Calculated properties

atomic P on the Al-terminated θ-CuAl2(001) surface, P coverage 1.4 atoms/nm², lowest-energy site by rev-vdW-DF2 (remark: this method missed its lab check on pure metals) => adsorption energy for PH3(g) + * → P* + 3/2 H2(g) (negative if exothermic) -1.44 eV
wurtzite ZnO (P63mc), Ti on Zn's site next to a vacancy of Zn, in the lowest form on its migration path by hybrid DFT (HSE06) (remark: a rival form or path lies close; not checked against measurements) => relaxation volume in charge state 0 4.0 Å^3